DFT results

Compound, Theory, Remark, Result
the reaction Mo((CH3)3CN)2(C2H5)Cl* → Mo((CH3)3CN)2Cl* + C2H5* on Mo(110), harmonic transition-state theory on RPBE//rev-vdW-DF2, a bond is so stretched that an adsorbate may be little more than its pieces; an earlier saddle may be higher, log₁₀ of the forward rate constant kf (s⁻¹) at 200 °C 9.6; log₁₀ of the forward rate constant kf (s⁻¹) at 300 °C 10.1; log₁₀ of the forward rate constant kf (s⁻¹) at 400 °C 10.4
elementary step CCCHO* + O* → CCCO* + OH* on Ru(10-15), harmonic transition-state theory on r2SCAN+rVV10//rev-vdW-DF2, the same calculation in rev-vdW-DF2 missed its lab check on barriers, "log10 of the forward rate coefficient in s⁻¹ per surface site at 200 °C, for unit coverages of the reactants -4.5; log10 of the forward rate coefficient in s⁻¹ per surface site at 300 °C, for unit coverages of the reactants -1.4; log10 of the forward rate coefficient in s⁻¹ per surface site at 400 °C, for unit coverages of the reactants 0.9; log10 of the site-normalized backward rate constant in s⁻¹ at unit coverages, 300 °C 0.4"